First-principles data

r2SCAN+rVV10 with HSE06 band edges predicts that cubic BaSe(100)/SiO2(001) (I-42d) has a band offset VBM(BaSe) − VBM(SiO2) of 3.26 eV and a band offset CBM(BaSe) − CBM(SiO2) of -1.90 eV.
r2SCAN+rVV10 with HSE06 band edges gives I4/mmm Pa(110) on P63mc CdS(0001)A (remark: this method failed a lab check: a barrier's change between two metals on one substrate) a Φ_Bn of 0.32 eV and a Φ_Bp of 1.87 eV.
r2SCAN+rVV10 predicts that cubic CdSe(110) covered by rock-salt NaH(100) has a work of separation of 0.46 J/m^2, a minimum atom–atom distance between film and substrate of 1.83 Å and an interface dipole (ID) of -2.13 eV.
r2SCAN with HSE06 band edges gives VPd2 on β-Ga2O3(001) (remark: this method failed its lab check) a Φ_Bn of 0.49 eV and a Φ_Bp of 3.70 eV.
r2SCAN+rVV10 predicts that c-BN(110) covered by β-W(110) has a minimum atom–atom distance between film and substrate of 2.08 Å and an interface dipole (ID) of -0.48 eV.
r2SCAN with hybrid band edges gives amorphous Si0.6Ho0.4O1.8/monolayer MoTe2 (remark: a learned potential made the glass; this method failed its lab check; 4f levels left out) an electron barrier height of 2.459 eV and a hole barrier height of 3.882 eV.
r2SCAN predicts that Ru2Si in contact with GaN(000-1) has a γ_int of 1.91 J/m^2.
r2SCAN+rVV10 with HSE06 band edges predicts that the bcc Nb(100)/HfO2(010) (Pbca) interface (remark: this method failed a lab check: a barrier's change between two metals on one substrate) has a Φ_Bn of 1.20 eV and a Φ_Bp of 4.81 eV.
r2SCAN+rVV10 gives P63/mmc Tc(10-11) on Cmcm BaCu4S3(010) (remark: this method failed a lab check: work of separation) a work of separation of 1.84 J/m^2.
r2SCAN+rVV10 gives Pm-3m TiIr3(110) on F-43m BAs(110) a minimum atom–atom distance between film and substrate of 2.06 Å and an interface dipole (ID) of -0.39 eV.
r2SCAN+rVV10 predicts that orthorhombic PtGeSe(010) covered by marcasite-type CuSe2(101) (remark: this method failed a lab check: work of separation) has a work of separation of 0.73 J/m^2.
r2SCAN+rVV10 predicts that rhombohedral CaPtF6(01-12) covered by orthorhombic PtSi(011) (remark: this method failed a lab check: work of separation) has a work of separation of 1.83 J/m^2.
r2SCAN+rVV10 gives a HfN(100) contact to monolayer GaTe an unrelaxed work of adhesion of 1.089 J/m^2, an out-of-plane spacing between the 2D layer and the electrode of 3.01 Å, a WF of the contact of 2.285 eV and a VL shift on addition of the two-dimensional layer of 1.690 eV.
r2SCAN+rVV10 with HSE06 band edges predicts that the interface between Rh(001) and TiO2(110) (brookite type) has a Φ_Bn of 0.53 eV. When Rh on TiO2 (rutile) is measured, the Schottky barrier for electrons is 0 eV (n-type, in hydrogen atmosphere).
r2SCAN+rVV10 with dielectric-dependent hybrid r2SCAN band edges predicts that tetragonal AlInP2(001) [zincblende (100)]/tetragonal ZnSnP2(100), lattice match 3 (remark: not checked against measurements) has a band offset VBM(AlInP2) − VBM(ZnSnP2) of -0.41 eV and a band offset CBM(AlInP2) − CBM(ZnSnP2) of 0.18 eV.
HSE06+SOC predicts that the junction between GaN and AlxGa1−xN (x = 0.25), (0001) orientation, at the in-plane lattice constant of ZnO (remark: this method failed a lab check: barrier for holes) has a band offset VBM(GaN) − VBM(Al0.25Ga0.75N) of 0.140 eV.
r2SCAN+rVV10 gives In(101) on SrF2(110) (fluorite structure) a vertical distance across the interface of 2.91 Å.
HSE06+SOC gives Al0.125Ga0.875As/Al0.75Ga0.25As on GaAs(001) a band offset CBM(Al0.75Ga0.25As) − CBM(Al0.125Ga0.875As) of 0.160 eV, a band offset VBM(Al0.125Ga0.875As) − VBM(Al0.75Ga0.25As) of 0.362 eV, a calculated band gap E_g of Al0.125Ga0.875As of 1.439 eV and a calculated band gap E_g of Al0.75Ga0.25As of 1.961 eV.
r2SCAN+rVV10 with HSE06 band edges predicts that orthorhombic RuSb2(010)/orthorhombic Ba2PdF6(100) has a band offset VBM(RuSb2) − VBM(Ba2PdF6) of 2.25 eV and a band offset CBM(RuSb2) − CBM(Ba2PdF6) of -1.26 eV.
r2SCAN+rVV10 gives orthorhombic antiperovskite Sr3SiO(100) covered by cubic Co2MnSi(110) (remark: this method failed a lab check: work of separation) a work of separation of 1.13 J/m^2.
r2SCAN+rVV10 with HSE06 band edges predicts that trigonal ZrSe2(0001)/monoclinic Nb2O5(111) has a band offset VBM(ZrSe2) − VBM(Nb2O5) of 2.05 eV and a band offset CBM(ZrSe2) − CBM(Nb2O5) of -1.21 eV.
r2SCAN+rVV10 with HSE06 band edges predicts that rhombohedral Ge4As2Te7(0001)/tetragonal LaOF(101) has a band offset VBM(Ge4As2Te7) − VBM(LaOF) of 2.36 eV and a band offset CBM(Ge4As2Te7) − CBM(LaOF) of -3.87 eV.
r2SCAN+rVV10 gives monoclinic Ga2O3(100) covered by tetragonal TlInSe2(211) a work of separation of 0.47 J/m^2, a minimum atom–atom distance between film and substrate of 2.28 Å and an interface dipole (ID) of 0.26 eV.
r2SCAN+rVV10 gives P4/nmm ZrSiSe(001) on Fd-3m ZnGa2O4(100) (remark: this method failed a lab check: work of separation) a work of separation of 0.98 J/m^2.